orthorhombic Zr2ON2 [#62] was studied in r2SCAN shifted to the HSE06 gap, where its index of refraction for a-polarized light (589 nm) equals 3.68, its b-axis refractive index at 589 nm equals 4.11 and its index of refraction for c-polarized light (589 nm) equals 3.52. GaSbCl6 [P21/c] was studied in r2SCAN+rVV10 shifted to the HSE06 gap, where its index of refraction at 589 nm along a principal axis tilted 39° from a equals 1.85, its n at 589 nm along the indicatrix axis 27° from the crystallographic c axis equals 1.91 and its b-axis refractive index at 589 nm equals 1.97. rhombohedral LiNd2FeO6 [#148] was studied in r2SCAN+U shifted to the HSE06 gap, where its refractive index at 589 nm (E ⊥ c) equals 2.73 and its index of refraction for c-polarized light (589 nm) equals 2.72. Li2O2 [Pnma] was studied in r2SCAN shifted to the HSE06 gap, where its index of refraction for a-polarized light (589 nm) equals 1.51, its b-axis refractive index at 589 nm equals 1.88 and its index of refraction for c-polarized light (589 nm) equals 1.51. PbTiO3 [P21/m] was studied in r2SCAN shifted to the HSE06 gap, where its refractive index (589 nm, nearly ⊥ ab plane) equals 2.24, its b-axis refractive index at 589 nm equals 2.26 and its index of refraction at 589 nm along a principal axis tilted 7° from a equals 2.37. Measurements on PbTiO3 (P4mm) find a refractive index of 2.6676 (at 632.8 nm, in the basal plane, 298 K). monoclinic RbCdAuS2 [#13] was studied in r2SCAN+rVV10 shifted to the HSE06 gap, where its 589 nm index of refraction with vibration direction approximately normal to (100) equals 2.32, its n at 589 nm along the indicatrix axis 3° from the crystallographic c axis equals 2.34 and its b-axis refractive index at 589 nm equals 2.36. Within r2SCAN+rVV10 shifted to the HSE06 gap, monoclinic Rb5UTe5 [#12] is found to have a refractive index n for 589 nm light polarised nearly perpendicular to (010) of 2.01, a n at 589 nm along the indicatrix axis 14° from the crystallographic c axis of 2.34 and an index of refraction at 589 nm along a principal axis tilted 31° from a of 2.49. Within r2SCAN+U shifted to the HSE06 gap, monoclinic Na2TlMnO4 [#10] is found to have a n at 589 nm along the indicatrix axis 33° from the crystallographic c axis of 2.01, a b-axis refractive index at 589 nm of 2.13 and an index of refraction at 589 nm along a principal axis tilted 16° from a of 2.33. monoclinic C8H14O6 [#4] was studied in r2SCAN+rVV10 shifted to the HSE06 gap, where its index of refraction for a-polarized light (589 nm) equals 1.53, its b-axis refractive index at 589 nm equals 1.55 and its n(589 nm, E ⊥ ab) equals 1.61. triclinic C30H36Cl4Mn2N6 [#2] was studied in r2SCAN+rVV10 shifted to the HSE06 gap, where its n at 589 nm along the indicatrix axis 47° from the crystallographic c axis equals 1.58, its index of refraction at 589 nm along a principal axis tilted 20° from a equals 1.78 and its n at 589 nm along the indicatrix axis 43° from the crystallographic c axis equals 1.79. orthorhombic potassium thioantimonate (K3SbS4) [#36] was studied in r2SCAN+rVV10 shifted to the HSE06 gap, where its index of refraction for a-polarized light (589 nm) equals 2.10, its b-axis refractive index at 589 nm equals 2.09 and its index of refraction for c-polarized light (589 nm) equals 2.10. Within r2SCAN shifted to the HSE06 gap, tetragonal lutetium tantalate (LuTaO4) [#88] is found to have a refractive index at 589 nm (E ⊥ c) of 2.12 and an index of refraction for c-polarized light (589 nm) of 2.05.